Simulation summary

According to r²SCAN+rVV10, an adsorbed ruthenium cluster of 5 atoms on the clean Ti-terminated TiN(111) surface (unreacted with the surface) (remark: this method missed its lab check; a much lower form may have been missed; a larger cell may hold a lower, longer shape; the program warned about an electronic state; the slab's magnetism may be an artefact; the heaped form may be barely stable, or a saddle) has an energy of the heaped or upright form less the flat-lying form of 5.42 eV.

At the one-shot HSE06 on r²SCAN+rVV10 orbitals and geometries level, a free-standing ZrO2 slab (parent phase: monoclinic P21/c, orientation: (011), cation layers: 8) (adsorbate: O as peroxide, atoms added per face per cell: 1, cell area: 38 Å²) (remark: not checked against measurements) shows a specific surface energy (mean of both faces, relative to the crystal and free O2 at 0 K) of 1.59 J/m^2, an E − E_ref (ref.: bulk monoclinic P21/c with isolated O2 at 0 K) of 470.3 meV per cation, an E_ads per O bound as peroxide (vs. bare film + O2, negative if favorable) of 0.244 eV and a Δ(E_vac − E_VBM) relative to the bare film (bulk VBM, mean of the two faces) of 0.96 eV.

At the DFT (r2SCAN) level, Cu diffusion by exchange with a vacancy in Ti [P6_3/mmc] (substitutional on the Ti site, paired with V_Ti) (remark: this method missed its lab check on differences between solutes) shows a diffusion activation energy at the equilibrium vacancy concentration of 3.17 eV and an activation energy of diffusion at a fixed vacancy concentration of 0.83 eV.

According to DD-RSH-CAM, the Cr interstitial in β-Si3N4 (remark: a lower state may be missing; a further charge may be stable; this method missed its lab check) has a highest stable charge q of 2 e.

According to harmonic transition-state theory on rev-vdW-DF2, the reaction cod* → cyclo[CH2CH2CHCHCH2CHCHCH]* + H* on Al-terminated θ-CuAl2(001) (cod: 1,5-cyclooctadiene) (remark: this method missed its lab check on barriers) has a log10 of the forward rate constant in s⁻¹ at 200 °C of 1.8, a log10 of the forward rate constant in s⁻¹ at 300 °C of 3.6, a log10 of the forward rate constant in s⁻¹ at 400 °C of 4.9, a log10 of the site-normalized backward rate constant in s⁻¹ at unit coverages, 300 °C of 4.4 and a log10 of the reactive sticking probability at 300 °C of -3.2.

At the DFT (r2SCAN) level, an O atom (bonded to 2 In and 2 Zn at 2.02 to 2.30 Å) in amorphous In-Zn oxide (In:Zn = 1:3) (defect-free, quenched sample 4) (remark: such values missed their lab check; a learned potential made the glass) shows a ¹⁷O C_Q of 2.13 MHz and an asymmetry parameter of the nuclear quadrupole interaction of 0.67.

According to r²SCAN-D4//ωB97X-D3(BJ), the gas-phase dissociative electron attachment e⁻ + BMe(OMe)2 → BMe(OMe) + OCH3⁻ (remark: not checked against measurements) has a thermodynamic threshold (T = 0 K) of 4.00 eV.

According to LAK + a Boltzmann-Landauer line model, a polycrystalline CsCl-type NiAl interconnect line with no liner (AR = 2 (depth/width), T = 295 K, fully diffuse walls (p = 0), grain size equal to line width) (remark: not checked against measurements; some of the line model's inputs missed their lab checks; the grain boundaries' resistance may not be converged; the grain boundaries' resistance may depend on the cell) has a R/L (w_trench = 8 nm) of 1850 Ω/μm, a R/L (w_trench = 10 nm) of 1010 Ω/μm, a R/L (w_trench = 15 nm) of 344 Ω/μm, a R/L (w_trench = 20 nm) of 164 Ω/μm and a R/L (w_trench = 50 nm) of 17.5 Ω/μm.